When RhCoW<sub>2</sub> (P1) is calculated with PET-OMat-S (machine-learned potential), the volume is 14.1 Å^3/atom.